Calculations on Gd-substituted m-phase HfO2 (P21/c) with a Gd cation fraction of 6.25% and a compensating O-vacancy fraction of 1.56% (-1% biaxial strain relative to the polar phase's (001) plane, lowest-energy orientation for this phase, one Hf30Gd2O63 SQS cell) with PBEsol (remark: not checked against measurements) yield a mean static relative permittivity at constant strain of 17.5, a static relative permittivity perpendicular to the film plane, strain held fixed, long axis along the normal and twofold axis lying in the plane of 15.2, an ε∞ (mean) of 4.91, a smallest principal value of εr^S (static) of 14.9, an intermediate principal value of the clamped static dielectric tensor of 18.5 and an ε_max^S (static, largest principal value) of 19.2.
With DD-r2SCAN, we obtain for substitutional Sb in germanium-I (most stable geometry for each charge state) a diagonal component of the isotropic elastic dipole tensor, P11 = P22 = P33 (charge state +1, EF at VBM, positive for lattice expansion) of 5.9 eV.